First-principles data

HSE06 run on N-decorated O vacancy near the interface of amorphous SiO2 on amorphous InGaZnO4 (interface model 2), in the amorphous InGaZnO4, 6.6 Å away from interface 1 (remark: one site in one model; a nearby site is lower; a lower state of another sort isn't counted; a lower structure may be missing; the passivant doesn't stay bonded at the defect; includes a wider rearrangement of the stack; an unsure charge correction; not checked against measurements) finished: Eb(N) at EF = EV of a-InGaZnO4 (vs. free N atom, Eb > 0 means bound) = 8.78 eV